We ran SevenNet-0 (machine-learned potential) on GdGaO3 in R-3c, #167 and found that its formation energy from the elements is -2.66 eV atom⁻¹.

When LiTi2Te4 in Fd-3m, #227 is calculated with GGA-PBE, the formation energy from the elements is -0.71 eV atom⁻¹.

We ran MACE-MPA-0 (machine-learned potential) on SrLuCuS3 in Cmcm, #63 and found that its formation energy from the elements is -1.69 eV atom⁻¹.

When Ti5SiN8 in R-3m is calculated with PET-MAD-S 1.6 (machine-learned potential), the formation energy from the elements is -1.47 eV atom⁻¹.

We ran GGA-PBEsol on rutile-type ZrO2 in P42/mnm, #136 and found that its formation energy from the elements is -3.49 eV atom⁻¹. Measurements on ZrO2 (α, monoclinic, P21/c) find a formation enthalpy of -263.04 kcal/mol (single crystal, 298.15 K).

When TiSn3S2Se6 in P3m1, #156 is calculated with LDA (remark: doubtful: it includes the strain energy of another functional's geometry), the formation energy from the elements is -0.56 eV atom⁻¹.

We ran LDA on W2Sn2SSe7 in Pm, #6 and found that its formation energy from the elements is -0.36 eV atom⁻¹.

We ran SCAN on Pb3HfTi2O9 in Pmm2, #25 (remark: doubtful: it includes the strain energy of another functional's geometry) and found that its formation energy from the elements is -2.68 eV atom⁻¹.

When Zr4Mo2BN in P-3m1, #164 is calculated with RPBE (remark: doubtful: it includes the strain energy of another functional's geometry), the formation energy from the elements is -0.26 eV atom⁻¹.

We ran GGA-PBE on LaBiGa2O6 in R32, #155 and found that its formation energy from the elements is -2.03 eV atom⁻¹.

We ran GGA-PBE on Mo4CrNiP6 in C2/m, #12 and found that its formation energy from the elements is -0.53 eV atom⁻¹.

We ran GGA-PBE on RhPtCu6 in P-6m2 and found that its formation energy from the elements is -0.03 eV atom⁻¹.

We ran PW91 on MnPtNi2 in Pmm2, #25 (remark: doubtful: it includes the strain energy of another functional's geometry) and found that its formation energy from the elements is -0.19 eV atom⁻¹.

We ran rev-vdW-DF2 on a free-standing 2D crystal of SnGeSe2 and found that its formation energy from the elements is -0.28 eV atom⁻¹.

When BiNbN2Cl2 in Cmmm is calculated with RPBE, the formation energy from the elements is -0.23 eV atom⁻¹.

We ran optB88-vdW on TaNb4C5 in C2/m, #12 and found that its formation energy from the elements is -0.69 eV atom⁻¹.

When MnPtPd2Ni4 in P4mm is calculated with PET-OMat-S (machine-learned potential), the formation energy from the elements is -0.08 eV atom⁻¹.

We ran GGA-PBEsol on InGa in C2/m, #12 and found that its formation energy from the elements is 0.06 eV atom⁻¹.

When CsNiCl3 in P63/mmc, #194 is calculated with PET-OMat-S (machine-learned potential), the formation energy from the elements is -1.39 eV atom⁻¹.

We ran SevenNet-0 (machine-learned potential) on NbRuCoAl in P4mm (remark: doubtful: it relaxed to a cell whose proportions differ from the given one's by over 8%) and found that its formation energy from the elements is -0.50 eV atom⁻¹.

We ran r2SCAN+rVV10 on W2SSe2Te in Cm, #8 (remark: doubtful: it includes the strain energy of another functional's geometry) and found that its formation energy from the elements is -0.53 eV atom⁻¹.

We ran r²SCAN on TiZrC2 in P4/nmm, #129 (remark: doubtful: it includes the strain energy of another functional's geometry) and found that its formation energy from the elements is -0.97 eV atom⁻¹.

When SbTe4 in P4/mcc, #124 is calculated with GGA-PBEsol, the formation energy from the elements is 0.05 eV atom⁻¹.

When W2Mo2S3Se5 in P3m1 is calculated with LDA (remark: doubtful: it includes the strain energy of another functional's geometry), the formation energy from the elements is -0.80 eV atom⁻¹.